Computed values

Q: What does r²SCAN on r²SCAN+rVV10 geometries give for a C atom (in C5H5Mg; bonded to H, 2 C and Mg; one of 2 alike) of reacted MgCp2 (split into C5H5Mg (on N and Si) and C5H5 (on Si)) on clean β-Si3N4(0001) surface (areal coverage of 0.67 per square nanometer) (remark: the surface is metastable, as it has a lower form; other products may be lower)?
A: The ground-state Bader charge of C is -0.09 e, the Bader charge on C in the core-hole state, including the charge of the hole is -1.25 e and the Bader electron gain ΔN of the adsorbate in response to core ionization (overestimates the transferred charge) is 0.34.

Task: estimate the r²SCAN+rVV10 with HSE06 band edges result for Ni at an interstitial site in 1T-hafnium disulphide (P-3m1) (remark: a lower state may be missing; a further charge may be stable).
Answer: maximum stable charge state, q_max 2 e and lowest stable charge state 0.00 e